Calculated properties

Compound; Space group; System; Theory; Remark; Log10 of the defect's own diffusion coefficient in cm²/s at 300 °C (along a)
NiAl3; Pnma; aluminum vacancy; PBEsol + transition-state theory with r2SCAN vibrations; the same calculation in r2SCAN missed its lab check on diffusion in compounds; -7.1